Q: What does r²SCAN give for ScNi2P2 (space group P4/nmm)?
A: The unscreened plasma energy of free electrons is 3.87 eV, the least unscreened plasma energy over polarisations is 3.17 eV, the lowest plasmon is 19.85 eV, the sunlight absorbed by an opaque piece is 43 %, the daylight through a 10 nm film is 19 % and the width of hyperbolic range is 0.00 eV.

Q: What does r2SCAN+rVV10 give for monoclinic intermetallic La2Ru (space group C2/m)?
A: The unscreened plasma energy of free electrons is 2.55 eV, the least unscreened plasma energy over polarisations is 2.12 eV, the lowest plasmon is 10.95 eV, the sunlight absorbed by an opaque piece is 41 %, the daylight through a 10 nm film is 18 % and the width of hyperbolic range is 0.00 eV.

Task: estimate the r²SCAN result for tetragonal Mn3GeN (space group I4/mcm).
Answer: unscreened plasma energy of free electrons 3.31 eV, least unscreened plasma energy over polarisations 3.00 eV, lowest plasmon 16.11 eV, sunlight absorbed by an opaque piece 46 %, daylight through a 10 nm film 27 % and width of hyperbolic range 0.00 eV

Task: estimate the r²SCAN result for LaPd3Au9 (space group C2/m).
Answer: unscreened plasma energy of free electrons 4.32 eV, least unscreened plasma energy over polarisations 3.60 eV, plasmonic quality −ε1/ε2 at 633 nm 0.13, sunlight absorbed by an opaque piece 39 %, daylight through a 10 nm film 25 % and width of hyperbolic range 0.00 eV

Task: estimate the r²SCAN result for hexagonal intermetallic Y2Ni3Ga (space group P63/mmc).
Answer: unscreened plasma energy of free electrons 3.42 eV, least unscreened plasma energy over polarisations 2.65 eV, lowest plasmon 14.20 eV, plasmonic quality −ε1/ε2 at 633 nm 0.07, sunlight absorbed by an opaque piece 39 % and daylight through a 10 nm film 21 %

Task: estimate the r²SCAN result for monoclinic barium platinum antimonide (BaPt2Sb2) (space group C2/m).
Answer: unscreened plasma energy of free electrons 4.08 eV, least unscreened plasma energy over polarisations 2.42 eV, lowest plasmon 12.77 eV, plasmonic quality −ε1/ε2 at 633 nm 0.20, sunlight absorbed by an opaque piece 45 % and daylight through a 10 nm film 40 %

Task: estimate the r²SCAN result for monoclinic intermetallic Mg2RhZn (space group Pm).
Answer: unscreened plasma energy of free electrons 4.32 eV, least unscreened plasma energy over polarisations 3.31 eV, lowest plasmon 13.41 eV, plasmonic quality −ε1/ε2 at 633 nm 0.17, sunlight absorbed by an opaque piece 40 % and daylight through a 10 nm film 30 %

Q: What does r²SCAN give for hexagonal intermetallic Y3RhGa3Sn2 (space group P-62m)?
A: The unscreened plasma energy of free electrons is 3.08 eV, the least unscreened plasma energy over polarisations is 3.00 eV, the lowest plasmon is 14.24 eV, the sunlight absorbed by an opaque piece is 48 %, the daylight through a 10 nm film is 17 % and the width of hyperbolic range is 0.00 eV.